Relaxed structures from a DFT study of W on Mo's site beside a vacancy of Se in free-standing monolayer 2H-MoSe2

They can include metastable forms and reference structures, such as a clean host or a free molecule. Learned potentials proposed many of the starting structures, and made any amorphous part.

A slab (Mo35Se71W, charge +1, net moment 1 μB), relaxed in HSE06:
107
Lattice="19.6876 0 0 -9.8438 17.05 0 0 0 19" pbc="T T F"
Se 0.001 1.903 7.734
Se 3.272 1.92 7.869
Se 6.558 1.903 7.934
Se 13.129 1.901 7.935
Se 16.416 1.921 7.872
Se -1.653 4.706 7.874
Se 1.653 4.708 7.872
Se 4.928 4.743 7.933
Se 14.762 4.743 7.933
Se -3.288 7.569 7.937
Se 0.001 7.574 7.92
Se 3.288 7.568 7.936
Se -1.642 10.414 7.941
Se 1.642 10.416 7.941
Se -6.57 13.258 7.936
Se -3.287 13.259 7.94
Se 0.001 13.263 7.942
Se 3.286 13.258 7.94
Se 6.57 13.26 7.936
Se 9.845 13.258 7.932
Se -8.229 16.101 7.866
Se -4.921 16.107 7.913
Se -1.639 16.105 7.94
Se 1.639 16.106 7.94
Se 4.923 16.107 7.912
Se 8.23 16.101 7.868
Se 9.845 1.903 7.951
Se 8.206 4.738 7.957
Se 11.482 4.739 7.957
Se 6.563 7.578 7.957
Se 9.845 7.58 7.965
Se 13.124 7.576 7.958
Se -4.926 10.418 7.954
Se 4.928 10.418 7.954
Se 8.207 10.416 7.958
Se 11.48 10.417 7.958
Mo 3.245 0.026 9.521
Mo 16.441 0.027 9.522
W 0.002 0.116 9.458
Mo -1.551 2.782 9.467
Mo 1.555 2.785 9.463
Mo -0.001 5.633 9.526
Mo 6.551 0.007 9.579
Mo 9.843 0.005 9.594
Mo 13.139 0.004 9.579
Mo 4.895 2.846 9.57
Mo 8.192 2.839 9.601
Mo 11.497 2.841 9.601
Mo 14.79 2.847 9.571
Mo -3.264 5.656 9.571
Mo 3.265 5.655 9.57
Mo 6.558 5.68 9.603
Mo 9.843 5.684 9.614
Mo 13.131 5.678 9.604
Mo -4.917 8.518 9.603
Mo -1.641 8.507 9.582
Mo 1.643 8.508 9.582
Mo 4.915 8.518 9.602
Mo 8.199 8.525 9.614
Mo 11.49 8.526 9.614
Mo -3.278 11.366 9.596
Mo -0.001 11.364 9.591
Mo 3.281 11.364 9.596
Mo 6.571 11.376 9.602
Mo 9.843 11.38 9.604
Mo 13.118 11.374 9.602
Mo -8.216 14.23 9.57
Mo -4.935 14.222 9.58
Mo -1.647 14.208 9.59
Mo 1.649 14.21 9.59
Mo 4.934 14.223 9.58
Mo 8.217 14.228 9.57
Se 3.167 1.895 11.172
Se 6.524 1.894 11.236
Se 9.845 1.895 11.249
Se 13.162 1.892 11.236
Se 16.519 1.895 11.173
Se -1.579 4.624 11.175
Se 1.58 4.625 11.173
Se 4.896 4.723 11.237
Se 14.794 4.723 11.239
Se -3.263 7.544 11.237
Se 0.001 7.521 11.207
Se 3.263 7.543 11.237
Se -4.919 10.423 11.249
Se -1.636 10.402 11.239
Se 1.636 10.404 11.239
Se 4.922 10.423 11.249
Se -6.579 13.294 11.236
Se -3.296 13.271 11.238
Se 0.001 13.263 11.239
Se 3.296 13.269 11.238
Se 6.579 13.296 11.236
Se 9.845 13.295 11.239
Se -4.968 16.135 11.206
Se -1.653 16.107 11.237
Se 1.653 16.109 11.237
Se 4.97 16.134 11.207
Se -8.266 16.213 11.171
Se 8.268 16.211 11.17
Se 8.195 4.728 11.258
Se 11.492 4.73 11.258
Se 6.551 7.572 11.259
Se 9.845 7.58 11.266
Se 13.136 7.571 11.26
Se 8.204 10.429 11.259
Se 11.483 10.431 11.259
